Calculated properties

compound	case	method	remark	²⁷Al isotropic hyperfine coupling constant [MHz]	²⁷Al anisotropic hyperfine constant b (A∥ = a + 2b) [MHz]
aluminum nitride (AlN)	nearest-neighbor Ti(Al)–Hf(Al) pair, charge +1, spin 1/2, about Cs symmetry, nucleus: Al with 4 N at 1.87 to 1.91 Å, 2.96 Å from the atom with the most spin, mean of 2 alike	r2SCAN on HSE06 geometries	the isotropic part lacks core polarization	3.92	0.58